Calculated properties

Q: What does GGA-PBEsol give for an atomically thin sheet of Sb₃AsS₆ (remark: doubtful)?
A: The electron affinity is 4.50 eV.

Task: estimate the HSE12s result for an atomically thin sheet of Hf₂Zr₃S₇Se₃.
Answer: electron affinity 5.04 eV

Task: estimate the GGA-PBEsol result for the (001) facet of Al₂MoO₆ (aluminum molybdenum oxide) (No. 136) (4.3 Å film).
Answer: electron affinity 4.05 eV

Q: What does r²SCAN+D3(BJ) give for the (112̄0) facet of MgBe₂Zn₂S₅ (magnesium beryllium zinc sulfide) (No. 160) (3.7 Å film)?
A: The electron affinity is 2.95 eV.